Calculated properties

compound; symmetry; system; functional; remark; hole eff. mass (directional harmonic avg.) [mₑ]
tetragonal ordered SrHf0.5Ti0.5O3; I4/m, no. 87; +1.5% shear, axes [001] and [110]; SG4; doubtful; 1.741